Calculated properties

N on O's site next to N on O's site in rutile GeO2 (P42/mnm) (charge 0, spin 1, about C2h symmetry, nucleus: Ge with 5 O at 1.88 to 1.89 Å and 1 N at 1.94 Å, 1.94 Å from the atom with the most spin, mean of 2 alike) was studied in HSE06, where its e²qQ/h of ⁷³Ge equals -15.0 MHz, its η equals 0.31, its spin-up minus spin-down electron count in the atom's Voronoi cell equals -0.007 electrons, its atomic s spin population ρs (PAW sphere) equals -0.005 electrons and its p-orbital spin population in the atom's PAW sphere equals -0.009 electrons. Within PBEsol on HSE06 geometries, Be on Al's site next to Ge on Al's site in wurtzite AlN (P63mc) (charge -1, spin 1/2, about Cs symmetry, nucleus: Ge with 4 N at 1.95 to 2.00 Å, part of the defect and with the most spin) (remark: this charge is never the stable one; the sign means little, as η is near 1) is found to have an e²qQ/h of ⁷³Ge of -12.7 MHz.